At the hybrid DFT (HSE06) level, F incorporated on the O sublattice paired with La incorporated on the Hf sublattice in hafnium oxide (Pca2₁) (charge +1, spin 1/2, on the O site with 3 Hf at a mean 2.10 Å, about C1 symmetry, nucleus: Hf with 7 O at 2.02 to 2.26 Å, 2.1 Å from the atom with the most spin) (remark: a lower, rearranged state exists; the electron may be partly the host's own; the isotropic part lacks core polarization) shows a smallest-magnitude principal value of the ¹⁷⁷Hf hyperfine tensor of -23.7 MHz, a principal component of A(¹⁷⁷Hf) with the second-largest magnitude of -25.4 MHz and a largest-magnitude principal value of the ¹⁷⁷Hf hyperfine tensor of -27.1 MHz.